Simulation summary

formula	system	functional	film thickness t from the outermost nuclear positions [angstrom]	shortest interatomic distance [angstrom]
NaCl-type LiH(0 0 1) surface	16.1 Å thick	r2SCAN	13.99	1.951